Task: estimate the r2SCAN+rVV10 result for MoCl5 adsorbed on a full inhibitor layer of aniline (bound by aniline + OH* → C6H6N* + H2O; 4.2 per nm²), less one molecule per cell, on OH-terminated amorphous HfO2 (6.7 OH nm⁻²) (1.19 nm² cell) (remark: not checked against measurements; includes a rearrangement of the surface; one patch of a glass that a learned potential made).
Answer: molecular adsorption energy (negative if bound) -1.86 eV